DFT results

compound	symmetry	system	method	remark	formation energy [eV]
intermetallic SrMg₆Al₂	No. 123	neutral nitrogen interstitial defect, 72-atom supercell, referenced to the pure elements	HSE06	doubtful: it includes the strain energy of another functional's geometry	-0.72
La2Al2Ge	Cmcm	neutral Ge interstitial, 30-atom cell, from the pure elements	SOGGA	doubtful: it includes the strain energy of another functional's geometry	0.96
indium scandium nitride InScN₂	No. 26	neutral indium-on-scandium antisite defect, 32-atom supercell, referenced to the pure elements	PBEsol	-	3.55
MgSc2Pd3	P4/mmm	neutral Pd vacancy (next to 4 Mg, 6 Pd and 4 Sc), 24-atom cell, from the pure elements	OFR2	-	1.91
HgCdSSe	No. 31	neutral sulfur-on-selenium antisite defect, 32-atom supercell, referenced to the pure elements	r2SCAN+D3(BJ)-ATM	doubtful: it includes the strain energy of another functional's geometry	-0.14
MgPd2Zn	P4/mmm	neutral Pd-on-Zn antisite, 32-atom cell, from the pure elements	MACE-MPA-0 (machine-learned potential)	doubtful: it relaxed to a cell whose proportions differ from the given one's by over 8%	0.72
rubidium uranate	No. 139	neutral rubidium monovacancy, 35-atom supercell, referenced to the pure elements	PBEsol	-	3.77
lithium iron titanium oxide LiFeTi₂O₆	No. 146	neutral oxygen monovacancy (site 2 of 2), 40-atom supercell, referenced to the pure elements	HSE06	not the ground state; doubtful: it includes the strain energy of another functional's geometry	3.94
InCu₂Se₂S	No. 9	neutral selenium monovacancy (next to 3 Cu and 1 In), 36-atom supercell, referenced to the pure elements	PET-OMAD-S (machine-learned potential)	-	1.59
lithium calcium chloride LiCaCl₃	No. 161	neutral lithium-on-calcium antisite defect, 40-atom supercell, referenced to the pure elements	LDA	doubtful: it includes the strain energy of another functional's geometry	5.21
Cr₃Cu₂SbSe₈	No. 166	neutral oxygen interstitial defect, 28-atom supercell, referenced to the pure elements	LDA	doubtful: it includes the strain energy of another functional's geometry	-0.32
half-Heusler NbIrGe	F-43m	neutral Nb vacancy, 24-atom cell, from the pure elements	HSE06	doubtful: it includes the strain energy of another functional's geometry	5.34
perovskite-type Rh₃TbB	-	neutral terbium monovacancy, 35-atom supercell, referenced to the pure elements	PBEsol	-	6.17
SnGeO₂	No. 129	neutral tin self-interstitial, 32-atom supercell, referenced to the pure elements	LDA	doubtful: it includes the strain energy of another functional's geometry	4.10
indium gallium phosphide In₃Ga₄P₇	No. 160	neutral phosphorus-on-gallium antisite defect (site 1 of 4), 42-atom supercell, referenced to the pure elements	r2SCAN+D3(BJ)	doubtful: it includes the strain energy of another functional's geometry	2.97
mercury zinc sulfide HgZn₇S₈	No. 8	neutral zinc monovacancy (site 4 of 7), 32-atom supercell, referenced to the pure elements	r2SCAN+D3(BJ)-ATM+SOC	doubtful: it includes the strain energy of another functional's geometry	4.61
MgB₂C₂	No. 58	neutral carbon self-interstitial, 60-atom supercell, referenced to the pure elements	SevenNet-l3i5 (machine-learned potential)	-	2.79
tantalum niobium silicide TaNb₂Si₂	No. 127	neutral niobium monovacancy, 30-atom supercell, referenced to the pure elements	PBEsol	-	2.52
GaB₂P₃	No. 156	neutral phosphorus monovacancy (site 6 of 6), 48-atom supercell, referenced to the pure elements	SCAN+rVV10	doubtful: it includes the strain energy of another functional's geometry	4.85
titanium telluride Ti₅Te₈	No. 12	neutral tellurium monovacancy (site 1 of 3), Te-rich environment, 26 atoms per supercell	PET-MAD-S 1.6 (machine-learned potential)	-	2.80
WTaS₃Se	No. 6	neutral sulfur monovacancy (site 2 of 6), 24-atom supercell, referenced to the pure elements	HSE06+D3(BJ)	doubtful: it includes the strain energy of another functional's geometry	3.57
AuCsSe₂S	No. 15	neutral selenium monovacancy, 30-atom supercell, referenced to the pure elements	r2SCAN+SOC	doubtful: it includes the strain energy of another functional's geometry	0.39
GaBAsSb	No. 25	neutral antimony-on-gallium antisite defect, 32-atom supercell, referenced to the pure elements	vdW-DF-C09	doubtful: it includes the strain energy of another functional's geometry	2.67
Ir₂Ca₂GeSi	No. 99	neutral iridium-on-germanium antisite defect, 24-atom supercell, referenced to the pure elements	OFR2	doubtful: it includes the strain energy of another functional's geometry	1.68
Ga3AlP2Sb2	Pm	neutral Ga vacancy (site 1 of 3), 32-atom cell, from the pure elements	r2SCAN	-	2.33
Sc₂AsSb	No. 194	neutral antimony monovacancy, 32-atom supercell, referenced to the pure elements	PET-MAD-S 1.6 (machine-learned potential)	-	2.76
K2ThSnSe4	P2/m	neutral Th-on-K antisite (site 2 of 2), 32-atom cell, from the pure elements	r2SCAN+rVV10	doubtful: it includes the strain energy of another functional's geometry	2.49
RuIr	Cm	neutral Ir-on-Ru antisite (site 4 of 5), 30-atom cell, Ir-rich	r2SCAN	-	0.00
intermetallic SrMg₆Zn₄	No. 187	neutral magnesium self-interstitial, 33-atom supercell, referenced to the pure elements	TM	doubtful: it includes the strain energy of another functional's geometry	1.57
Ga₅PAs₂Sb₂	No. 1	neutral lithium interstitial defect, 30-atom supercell, referenced to the pure elements	r2SCAN	doubtful	0.10
Ag6ZnGa5	C2/m	neutral Ga-on-Ag antisite (site 2 of 2), 36-atom cell, from the pure elements	r2SCAN	-	0.24
YCaSe₂F	No. 129	neutral yttrium-on-calcium antisite defect, 30-atom supercell, referenced to the pure elements	PBEsol	-	-1.24